First-principles data

With r²SCAN+rVV10, we obtain for N$_{6}$P$_{3}$Ti [P2$_{1}$] a volume of 10 Å³/atom.
With r²SCAN, we obtain for N$_{7}$Nb$_{2}$Ti$_{4}$ [P-4m2] a volume of 10 Å³/atom.
With r²SCAN+rVV10, we obtain for LiBiS2 [P-3m1] a volume of 22 Å³/atom.
Calculations on NY$_{3}$ [P3m1] with r²SCAN yield a volume of 24 Å³/atom.
With r²SCAN, we obtain for BCr$_{5}$ [I4/mmm] a volume of 12 Å³/atom.
Calculations on V2SiSe5 [P-1] with r²SCAN+rVV10 yield a volume of 23 Å³/atom.
Calculations on N$_{3}$ScSrZr [Pmmn] with r²SCAN yield a volume of 13 Å³/atom.
Calculations on Mo$_{2}$O$_{4}$Sr [P-1] with r²SCAN+rVV10 yield a volume of 13 Å³/atom.